Computed values

Crystal, Symmetry, Case, lab value, Theory, Remark, Result
intermetallic MnNi5Cu2, No. 139, under 8 GPa, -, MACE-MPA-0 (machine-learned potential), -, mean atomic volume 11.0 A^3/atom
intermetallic Ag5Tl3, No. 12, -, -, r2SCAN, "doubtful: the cells may differ in a second way, such as a distortion that only some of them made, so their differences needn't come from the stated change", mean atomic volume 21.2 A^3/atom
wurtzite HgSe, P63mc, -, HgSe (F-43m): bulk modulus = 53.8 GPa, AM05, -, bulk elastic modulus 52 GPa
Cd4Hg2SeTe5, No. 8, under 1 GPa, -, PBEsol, doubtful: the gap is so narrow that the bands may be crossed or inverted, "calculated direct gap E_g,dir 0.079 eV"
intermetallic NbSn2, No. 70, -, -, PBEsol, -, formation energy per atom -0.21 eV/atom
NaCdCl3 (sodium cadmium chloride), No. 148, cell parameters taken from NaCdBr3, -, HSE06, -, calculated energy band gap 4.81 eV
spinel Mg2GeO4, -, under 5 GPa, -, HLE17, -, conduction-band effective mass 0.39 m_e
elpasolite Cs2KGaF6, -, -, -, r2SCAN, -, mean atomic volume 18.1 A^3/atom
intermetallic V2Ag5, No. 139, -, -, AM05, -, 589 nm reflectivity 66.09 %; index of refraction at 589 nm 2.242; extinction coefficient κ (λ = 589 nm) 3.992; index of refraction at 193 nm 1.042; extinction coefficient κ (λ = 193 nm) 1.582
1T-PtSe2, -, [1-100]–[11-20] shear strain: +1.12%, -, HSE06+D3(BJ), -, "near-Fermi-level density of states (DOS, window half-width ≈ 0.2 eV) 0.066 states/eV per atom"
intermetallic Ni3Au4, No. 139, FM state, -, r2SCAN, doubtful: it includes the strain energy of another functional's geometry, formation energy per atom 0.08 eV/atom
Sr2Ni3O5 (strontium nickel oxide), No. 71, -, -, PBEsol, -, mean atomic volume 11.8 A^3/atom
ScSnIO6, P312, -, -, WC, doubtful, direction-averaged hole mass m_h (harmonic mean) 2.474 m_e
Mg3GaN3 (magnesium gallium nitride), No. 194, -, -, HSE06, -, conduction-band effective mass 0.23 m_e
ordered In0.5Ga0.5As, No. 115, cell parameters taken from InGaSb2, -, r2SCAN, -, bulk elastic modulus 17 GPa
theta-TaN, -, -, -, vdW-DF3-opt2, -, "near-Fermi-level density of states (DOS, window half-width ≈ 0.2 eV) 0.034 states/eV per atom"